Simulation summary

r2SCAN gives AuAl (Cmmm) a theoretical VBM–CBM gap of 0.00 eV. Experiment gives AuAl (monoclinic B31, P21/m) a band gap of 0 eV (metallic, no gap). HSE06@PBE gives Li7SbO6 (R3) a theoretical VBM–CBM gap of 5.55 eV. PBE gives 24R-carborundum (R3m) (shear strain of +1.5% between the [1-100] and [0001] directions) a theoretical VBM–CBM gap of 1.63 eV. In experiments on unstrained SiC (24R, R3m), the band gap is 2.73 eV (indirect, exciton energy gap (exciton binding energy not added), low temperature, optical absorption and luminescence). LDA predicts that La3Y3TaNbSe14 (P1) has a theoretical VBM–CBM gap of 0.64 eV. PBEsol predicts that Cs5Cd2As3 (I4/mmm) has a theoretical VBM–CBM gap of 0.00 eV. HSE06@PBE predicts that LiCdPO4 (I-4) (ε_biax = +1.6% in the (110) plane) has a theoretical VBM–CBM gap of 4.76 eV. WC gives HfSiC2 (P3m1) (ε_biax = +3% in the (0001) plane) a theoretical VBM–CBM gap of 0.75 eV. LDA gives InAlSbAs (P3m1) a theoretical VBM–CBM gap of 0.00 eV. GW (G₀W₀@PBE) predicts that SiSn (R-3m) has a theoretical VBM–CBM gap of 0.81 eV. HSE06 predicts that RbMnSb (P4/nmm) has a theoretical VBM–CBM gap of 1.69 eV. PBEsol0 predicts that Cd2MgWO6 (I4/m) (keeping the Sr2MgWO6 lattice) has a theoretical VBM–CBM gap of 3.32 eV. PBE+D4 gives InBP2 (R3m) (ε_biax = +2.4% in the (0001) plane) (remark: doubtful: the gap is so narrow that the bands may be crossed or inverted) a theoretical VBM–CBM gap of 0.04 eV. PBEsol gives Ba3HfSn2O9 (P4/mmm) (+1% uniaxial strain along [110], other dimensions held) a theoretical VBM–CBM gap of 1.48 eV. r2SCAN predicts that WMoSTe3 (Imm2) (ε_biax = -3% in the (010) plane) has a theoretical VBM–CBM gap of 0.54 eV. GW (G₀W₀@PBE) gives lonsdaleite (carbon) (P63/mmc) a theoretical VBM–CBM gap of 4.53 eV. Experiment gives C (diamond, Fd-3m) a band gap of 5.4 eV (0 K). HSE06 predicts that Mg2CaHgO4 (R3m) (pressure: 20 GPa) has a theoretical VBM–CBM gap of 2.90 eV. revPBE gives PtNiSi2 (Pmn21) (ε_biax = -1.6% in the (100) plane) a theoretical VBM–CBM gap of 0.00 eV. GW (G₀W₀@LDA) gives InScN2 (P3m1) (ε = +2% along [1-100], all other strain components zero) a theoretical VBM–CBM gap of 2.14 eV. HSE06@PBE gives BaSrHf2O6 (P4/mmm) a theoretical VBM–CBM gap of 5.45 eV. LDA predicts that W2Se3Te (P-6m2) (P3m1 ordering, 15% unlike pairs) has a theoretical VBM–CBM gap of 0.75 eV. rev-vdW-DF2 predicts that Mo4SeTe7 (P3m1) has a theoretical VBM–CBM gap of 0.46 eV. HSE03 gives InGa5As6 (Cm) a theoretical VBM–CBM gap of 0.56 eV. PBEsol gives a sheet of MoS2 a theoretical VBM–CBM gap of 1.81 eV. HSEsol predicts that GaP (gallium monophosphide) (R-3m) has a theoretical VBM–CBM gap of 1.42 eV. When GaP (phase not stated) is measured, the band gap is 2.3 eV (rounded value).